Simulation summary

crystal & space group & case & theory & remark & result \\
\hline
V2In3 intermetallic & C2/m, No. 12 & - & SevenNet-l3i5 (machine-learned potential) & doubtful: it relaxed to a cell whose proportions differ from the given one's by over 8% & bulk modulus B 78 GPa \\
PtZnGa & P-62m & - & HSE06 & doubtful: it includes the strain energy of another functional's geometry & ΔH_f -0.59 eV per atom \\
SrCaI4 & P2/m & -2% biaxial strain in the (100) plane & rVV10 & - & atomic volume 41.5 A^3/atom \\
BaZn2Ni intermetallic & R-3m, No. 166 & - & r²SCAN & - & ΔH_f -0.19 eV per atom \\
In2AlGaTeSe3 & Cm, No. 8 & - & PET-MAD-S 1.6 (machine-learned potential) & - & polycrystalline transverse sound velocity 1.617 km/s; Debye temperature (elastic) 174.0 K \\
MgHfGeO5 & Cmc21, No. 36 & - & HSE06 & - & computed bandgap 5.50 eV \\
LaNi3Cu2 intermetallic & P6/mmm, No. 191 & -1.2% equibiaxial strain in (0001) & optB88-vdW & - & density of electronic states g(E) within roughly 0.2 eV on either side of the Fermi level 0.590 states/eV per atom; strain energy E_s 3.169 meV/atom; mean biaxial stress (tension positive) -2.912 GPa \\
CsRbCdZnF6 & F-43m, No. 216 & - & HSE06 & - & computed bandgap 5.67 eV \\
Ag2CaSnS4 & I-42m & - & r²SCAN & - & computed smallest valence-to-conduction band gap at the same k-point 1.438 eV \\
sodium thallium iodide Na4TlI5 & Immm, No. 71 & - & vdW-DF3-opt1 & - & ΔH_f -1.41 eV per atom \\
Cs2PuBr3Cl3 & P1 & - & HSE06+SOC & - & net magnetic moment μ 0.40 Bohr magnetons per atom \\
cubic perovskite strontium metasilicate & - & - & rigid-ion Morse (force field) & - & lowest zone-centre optic mode frequency (negative when imaginary) 173.8 cm^-1 \\